Task: estimate the rev-vdW-DF2 result for Al/Ir-terminated IrAl(110) with one Ir atom 4.4 Å below the surface replaced by Cl.
Answer: Cl height above the topmost atoms of the clean surface -4.16 Å, Cl displacement from the ideal lattice site 0.61 Å, distance from the chlorine atom to its nearest aluminum neighbor 2.37 Å, distance from the chlorine atom to its nearest iridium neighbor 2.54 Å, Bader charge of the chlorine atom -0.99 e and largest shift in a host atom's position 0.23 Å

Q: What does ωB97M-V/SMD//B3LYP-D4 with no outer waters give for the aqueous conversion of [Ga(C4H5NO2)(OH)(H2O)4]²⁺ (octahedral, singlet, ligand bound by 1 carbonyl O, protonated at amide N) to [Ga(C4H4NO2)(H2O)5]²⁺ (octahedral, singlet, ligand bound by 1 amide N) (balanced by liquid water; ligand, in any protonation state: succinimidate) (remark: not checked against measurements)?
A: The standard Gibbs energy change at 25 °C is -7.9 kJ mol⁻¹.

Task: estimate the HSE06 result for a vacancy of Mg next to interstitial H in MgO (Fm-3m) (in its lowest form at each charge) (remark: the supercell may bias an open shell's anisotropy; not checked against measurements).
Answer: min. slope of formation energy vs. (001) biaxial tensile strain across orientational variants of the defect, q = +1, E$_{F}$ = VBM -77 meV/%, maximum dE_f/dε over defect orientations for biaxial tensile strain in the (001) plane, q = +1, E$_{F}$ at the VBM -22 meV/%, strain sensitivity of the defect formation energy under [110] uniaxial tensile stress, signed minimum over orientations (q = +1, Fermi level at VBM) -37 meV/% and maximum strain derivative of the defect formation energy over orientations, uniaxial tension along [110], charge state +1, Fermi level at the VBM -5 meV/%

Q: What does dielectric-dependent range-separated hybrid r2SCAN give for an extra Ti atom on the surface of free-standing puckered monolayer SnS (remark: the same atoms are lower as another defect; one charge is never the lowest in HSE06 (negative U); such values missed their lab check)?
A: The (+1/0) CTL above the VBM is 1.63 eV, the (+1/0) CTL below the CBM is 1.45 eV, the absolute (+1/0) transition level (vacuum level = 0) is -4.04 eV, the (0/-1) CTL above the VBM is 1.60 eV, the (0/-1) CTL below the CBM is 1.48 eV and the absolute (0/-1) transition level (vacuum level = 0) is -4.07 eV.

Q: What does RPBE//rev-vdW-DF2 give for the reaction Hf(N(CH3)2)2(NH3)* → Hf(N(CH3)2)(NH3)* + N(CH3)2* on Hf/N-terminated HfN(100) (remark: this method puts whole depositions too far uphill; the program warned about an electronic state)?
A: The reaction energy at infinite separation of the adsorbed species is 0.73 eV.

Q: What does r2SCAN+rVV10//rev-vdW-DF2 give for the reaction Rh(cyclo[CCH2CH2CHCHCH2CH2CH])(acac)* → Rh(acac)* + cyclo[CCH2CH2CHCHCH2CH2CH]* on Rh(211) (acac: acetylacetonate) (remark: this method puts whole depositions too far uphill; the slab's lower magnetic state isn't used)?
A: The reaction energy at infinite separation of the adsorbed species is -0.42 eV.

Q: What does PBEsol give for a vacancy of Al in L12 Al3Sc (Pm-3m) (remark: not checked against measurements)?
A: The minimum principal component of the elastic dipole tensor (positive = expansive) is -1.2 eV, the second-largest principal component of the elastic dipole tensor (positive if the defect expands the lattice) is -1.2 eV and the elastic dipole tensor, max. principal value (> 0 for expansion) is -0.1 eV.

Q: What does r2SCAN give for polar orthorhombic (Pca21) ZrO$_{2}$ with Ce on 6.25% of the cation sites ((001) layer under equibiaxial strain of -2%, one Zr$_{30}$Ce$_{2}$O$_{64}$ special quasi-random cell, domain-wall-free switching with interchange of spacer and polar sublayers) (remark: not checked against measurements)?
A: The barrier height for polarization switching is 33.6 meV per formula unit, the ΔE(reversed − initial), same dopant site occupancy is 0.0 meV per formula unit and the P$_{s}$ = ΔP/2 along the c axis is 55.8 μC/cm2.

Q: What does r2SCAN+rVV10 give for the reaction Ge (second layer) + Si (top layer) → Ge (top layer) + Si (second layer) (direct exchange between the top two layers; the two bonded atoms swap places directly, with no adatom or vacancy to help) on clean Si(001)-(2×1) (in-plane supercell area 2.36 nm²) (remark: a bare dimer is flat rather than buckled in some state)?
A: The ZPE correction to the barrier is -0.03 eV and the ZPE contribution to the reaction energy ΔE is 0.00 eV.

Q: What does TASK give for interstitially incorporated H close to where the Al$_{2}$O$_{3}$ film meets the 4H-SiC(0001) substrate (5.2 Å into the 4H-SiC from interface 1, the Si face, (0001), of 4H-SiC against Al2O3, bonded to 1 C + 1 Si at charge +1, bonded to 4 Si at charge -1) (remark: one site in one model; shallow levels aren't counted)?
A: The stable charge state in the p-type limit (E$_{F}$ at the top of the 4H-SiC valence band) is 1 e and the equilibrium charge state at E$_{F}$ = E$_{C}$ in 4H-SiC is -1 e.

Task: estimate the transition-state theory on r2SCAN+rVV10 result for the reaction [C4H7O2]* + MoO2Cl2 → Cl* + [C4H7O2]MoO2Cl at a full inhibitor layer of butanoic acid (bound by nPrCOOH + NH2* → C4H7O2* + NH3; 4.3 per nm²) on amorphous Si$_{3}$N$_{4}$, surface groups: 4.3 NH$_{2}$/nm² + 4.3 NH/nm² (lateral cell area 1.16 nm², under 10 Pa of gas) (remark: not checked against measurements; a higher saddle may lie on the way; from a constrained structure, not a true saddle; its edge-sharing tetrahedra may be unusually reactive; one patch of a glass that a learned potential made; other bonds change too; the slab has a lower form; the true top may be higher; with estimated vibrations).
Answer: log10 of the prefactor of the reaction from the adsorbed state in s⁻¹ at 400 °C 13.2 and log10 of the first-order rate constant for reaction of the adsorbed species, in s⁻¹, at 400 °C -12.2

Q: What does r2SCAN+rVV10//rev-vdW-DF2 give for the reaction Ta((CH3)3CN)* → Ta* + (CH3)3CN* on N-terminated ε-TaN(10-11) (remark: the same calculation in rev-vdW-DF2 missed its lab check; no saddle, and the path may rise further)?
A: The energy barrier of the proposed pathway from the adsorbed reactant is 1.14 eV.